Computed values

We ran r2SCAN+rVV10 on the removal of one surface atom as SiH(g) on initially clean, unterminated 4H-SiC(11-20) after adsorbing 7.5 nm⁻² of H (lateral cell area of 1.07 nm²) (remark: not checked against measurements; an upper bound) and found that its lowest-energy removal cost among the sites examined, any ligands taken off the surface is 8.63 eV.